Simulation summary

## O-deficient orthorhombic Pca2_1 HfO$_{2}$ with uncompensated vacancies on 3.12% of the O sites, (111) layer strained -2% along both in-plane axes, Hf$_{32}$O$_{62}$ cell, single ferroelectric domain, long axis labeled 1, polarized along axis 3 relative to the fluorite structure
PBEsol results
remark: not checked against measurements
second-order elastic constant C11: 428 GPa
second-order elastic constant C22: 396 GPa
second-order elastic constant C33: 355 GPa
second-order elastic constant C23: 134 GPa
second-order elastic constant C13: 136 GPa
second-order elastic constant C12: 181 GPa

## amorphous Al2O3 with 7.2 OH per nm², C atom (bonded to 3 H and Si; one of 3 alike) of intact adsorbed SiMe3F, coverage 0.90 per nm²
PBEsol ΔSCF on r2SCAN+rVV10 geometries results
remark: not checked against measurements; one small patch, and a learned potential made the glass; the surface is metastable, as it has a lower form
core-level C 1s binding-energy shift (relative to C bonded to 3 H and Si in gaseous SiMe3F): -0.27 eV

## Ru in place of one Ir atom 2.3 Å below the Al/Ir-terminated IrAl(110) surface
BEEF-vdW on rescaled rev-vdW-DF2 geometries results
remark: the same calculation in rev-vdW-DF2 missed its lab check on pure metals
substitutional energy of Ru at the Ir site (μ_Ru and μ_Ir from the pure solids): 0.31 eV
seg. energy (ref. like site at depth 4.4 Å, negative favors this site): 0.20 eV

## scission of surface-bound COOH into surface-bound CO and OH on Ru(10$\bar{1}$1)
rev-vdW-DF2 results
remark: not checked against measurements
surface reaction energy ΔE, each adsorbate in its own cell: -1.00 eV